Calculated properties

Task: estimate the r2SCAN meta-GGA result for AlPdTi (space group P6_3/mmc) (+1% biaxial strain in the (0001) plane).
Answer: density of states N(E) averaged over approximately E_F ± 0.2 eV 0.678 states/eV per atom, strain energy 2.255 meV per atom and avg. in-plane stress (+ = tension) 2.596 GPa

Q: What does r2SCAN meta-GGA give for HgAg2SiTeSe3 (space group Pmn2_1)?
A: The ΔE_f is -0.3 eV atom⁻¹.

Task: estimate the HSE06 hybrid DFT result for ordered MgSe0.125S0.125Te0.75 (space group Pm) (-2% uniaxial strain along [010]).
Answer: cell volume per atom 31 A^3/atom

Q: What does HSE06 hybrid DFT give for PdFe8 (space group I4/mmm)?
A: The cell volume per atom is 13 A^3/atom.

Task: estimate the DFT (PBEsol) result for MgHfF6 (space group Fm-3m) (remark: without LO-TO splitting).
Answer: ω_max(Γ) 658 cm-1

Task: estimate the rev-vdW-DF2 result for TiNbWRu (space group Pmmm).
Answer: cell volume per atom 16 A^3/atom

Q: What does r2SCAN meta-GGA give for NbFr2SeI3Cl2 (space group Cm)?
A: The density is 4.863 g cm⁻³, the mean nearest-neighbor separation is 2.896 angstrom, the a-axis lattice constant is 11.47 angstrom, the b is 11.11 angstrom, the c-axis lattice parameter is 8.109 angstrom and the lattice parameter β (conventional cell) is 135.0 deg.

Task: estimate the r2SCAN meta-GGA result for CsYO2 (space group P6_3/mmc).
Answer: ΔE_f -2.7 eV atom⁻¹

Task: estimate the PET-OMat-S (machine-learned potential) result for Al2Cu3Y (space group P6/mmm).
Answer: G_VRH 57.62 GPa, Young's modulus (Voigt–Reuss–Hill average) 144.1 GPa, elastic stiffness coefficient c11 158.2 GPa, elastic stiffness coefficient c12 63.27 GPa, elastic stiffness coefficient c13 56.88 GPa and elastic stiffness coefficient c33 200.4 GPa

Q: What does DFT (PBEsol) give for TaAlCa2O6 (space group Fm-3m)?
A: The bulk elastic modulus is 188 GPa.

Task: estimate the WC result for D022 Al3V (space group I4/mmm) (+1% biaxial strain in the (110) plane).
Answer: theoretical band gap 0.0 eV

Task: estimate the HSE06 hybrid DFT result for Ca2SiSe5 (space group Cm).
Answer: ΔE_f -1.2 eV atom⁻¹